{"compound": "gaseous CH3N(CH3)CHCHN(CH3)CH3", "system": "at 10 Pa with 100 Pa N₂ as the bath gas", "method": "unimolecular rate theory on PBE0-D3(BJ)", "remark": "the same calculation in ωB97M-V missed its lab check on main-group rates; faster routes may be missing", "log10 of an upper bound on the total one-step unimolecular decomposition rate in s⁻¹ (100 °C)": -12.3, "log10 of an upper bound on the total one-step unimolecular decomposition rate in s⁻¹ (200 °C)": -5.5, "log10 of an upper bound on the total one-step unimolecular decomposition rate in s⁻¹ (300 °C)": -1.1, "log10 of an upper bound on the total one-step unimolecular decomposition rate in s⁻¹ (400 °C)": 2.0, "temperature at which an upper bound on the total one-step unimolecular decomposition rate reaches 0.01 s⁻¹ [°C]": 275}
{"compound": "gaseous Hdmap", "system": "10 Pa in 100 Pa of N2, Hdmap: 1-dimethylamino-2-propanol", "method": "unimolecular rate theory on PBE0-D3(BJ)", "remark": "the same calculation in ωB97M-V missed its lab check on main-group rates; faster routes may be missing", "log10 of an upper bound on the total one-step unimolecular decomposition rate in s⁻¹ (100 °C)": -23.0, "log10 of an upper bound on the total one-step unimolecular decomposition rate in s⁻¹ (200 °C)": -13.7, "log10 of an upper bound on the total one-step unimolecular decomposition rate in s⁻¹ (300 °C)": -7.6, "log10 of an upper bound on the total one-step unimolecular decomposition rate in s⁻¹ (400 °C)": -3.3, "temperature at which an upper bound on the total one-step unimolecular decomposition rate reaches 0.01 s⁻¹ [°C]": 440}